| Formula | Symmetry | Case | Theory | Remark | Result | measured |
|---|---|---|---|---|---|---|
| CrSn2TaO8 | Immm | - | r²SCAN | doubtful | hole mass (harmonic mean over directions) 3.497 m_e | - |
| MgZn3Se4 | P3m1 | - | r²SCAN+D4 | - | hole mass (harmonic mean over directions) 0.381 m_e | - |
| C6H8B2O4 | P-1 | -1.2% biaxial strain in the (010) plane | LDA | doubtful | hole mass (harmonic mean over directions) 1.714 m_e | - |
| Cs2PbHgCl6 | Fm-3m | -3.6% uniaxial strain along [111] | GGA-PBEsol | - | hole mass (harmonic mean over directions) 0.444 m_e; energy relative to the unstrained cell 2.725 meV/atom; uniaxial stress, positive in tension -0.700 GPa | - |
| carbon disulphide (CS2) | Pnma | - | LDA | - | hole mass (harmonic mean over directions) 1.562 m_e | - |
| Hf2Sn3S6Se4 | P3m1 | - | rev-vdW-DF2 | - | hole mass (harmonic mean over directions) 0.321 m_e | - |
| Ag4CuCl5 | R3m | +1.6% biaxial strain in the (0001) plane | r²SCAN | - | hole mass (harmonic mean over directions) 1.524 m_e; energy relative to the unstrained cell 0.514 meV/atom; mean in-plane stress, positive in tension 0.295 GPa | - |
| CsRb3Cd4O2Se4 | P1 | - | r²SCAN | - | hole mass (harmonic mean over directions) 0.697 m_e | - |
| C3H12GaN | R3m | - | MVS | doubtful | hole mass (harmonic mean over directions) 1.817 m_e | - |
| Ge7S6Se | R-3 | - | mBEEF | doubtful | hole mass (harmonic mean over directions) 0.067 m_e | - |
| ScBN2 | R3m | - | SCAN | doubtful | hole mass (harmonic mean over directions) 0.728 m_e | - |
| ZnAl2ZrN4 | Pm | - | r²SCAN | doubtful | hole mass (harmonic mean over directions) 4.671 m_e | - |
| Cu4SiGeS6 | P1 | - | TASK | - | hole mass (harmonic mean over directions) 0.652 m_e | - |
| GaAl5P4As2 | Cm | -2% biaxial strain in the (001) plane | r²SCAN+rVV10 | - | hole mass (harmonic mean over directions) 0.388 m_e | - |
| tin(II) sulfide (SnS) | P2_1/m | +1% biaxial strain in the (001) plane | rSCAN | - | hole mass (harmonic mean over directions) 0.184 m_e | unstrained SnS (orthorhombic, Pnma): hole mass = 0.95 m_e (density-of-states) |
| MgCl2 | - | sheet | WC | - | hole mass (harmonic mean over directions) 0.948 m_e | - |
| BaSr2Mg3O6 | C2 | +3% shear strain between [100] and [010] | r²SCAN+D3(BJ)-ATM+SOC | - | hole mass (harmonic mean over directions) 2.917 m_e | - |
| Cs2InCrCl6 | Fm-3m | - | r²SCAN | not the ground state | hole mass (harmonic mean over directions) 0.266 m_e; largest spin moment on one atom 2.882 μB | - |
| C16H6F4N2O2 | P21/c | at 4 GPa | LDA | doubtful | hole mass (harmonic mean over directions) 2.877 m_e | - |
| Cs2MgClI3 | Immm | - | BEEF-vdW | doubtful | hole mass (harmonic mean over directions) 4.519 m_e | - |
| Zn2SeTe | Cm | - | MGGAC | - | hole mass (harmonic mean over directions) 0.361 m_e | - |
| C10H14O4Pt | P-1 | +0.5% biaxial strain in the (001) plane | rVV10 | doubtful | hole mass (harmonic mean over directions) 2.484 m_e | - |
| magnesium scandium sulfide (MgSc2S4) | R-3m | on the lattice of MgAl2S4 | r²SCAN+rVV10 | - | hole mass (harmonic mean over directions) 1.012 m_e | - |
| CsRbBr2I4 | R-3m | - | LDA | - | hole mass (harmonic mean over directions) 1.700 m_e; shear modulus (Hill average) 6.47 GPa; Young's modulus (Hill average) 17.55 GPa; elastic constant C11 37.21 GPa; elastic constant C12 16.14 GPa | - |
| In2HfBr2I4 | C2/m | - | r²SCAN | - | hole mass (harmonic mean over directions) 0.748 m_e | - |
| Ga2AlB2N5 | R3m | - | GGA-PBEsol | - | hole mass (harmonic mean over directions) 0.778 m_e | - |
| C17H15NO4 | P1 | - | rVV10 | doubtful | hole mass (harmonic mean over directions) 5.872 m_e | - |
| ilmenite-type zinc metastannate | - | +1% uniaxial strain along [0001] | LDA | - | hole mass (harmonic mean over directions) 2.025 m_e | - |
| In3Al3As4P2 | Cm | - | r²SCAN-L | - | hole mass (harmonic mean over directions) 0.248 m_e | - |
| Cd5Mg2Te7 | R3m | -1.6% uniaxial strain along [0001] | GGA-PBEsol | - | hole mass (harmonic mean over directions) 0.230 m_e; energy relative to the unstrained cell 1.313 meV/atom; uniaxial stress, positive in tension -0.749 GPa | - |
| InSc4N5 | I4/m | -0.75% biaxial strain in the (001) plane | GGA-PBEsol | - | hole mass (harmonic mean over directions) 0.439 m_e; energy relative to the unstrained cell 1.851 meV/atom; mean in-plane stress, positive in tension -3.281 GPa | - |
| TlSnGaF6 | P3 | - | r²SCAN+rVV10 | - | hole mass (harmonic mean over directions) 2.897 m_e | - |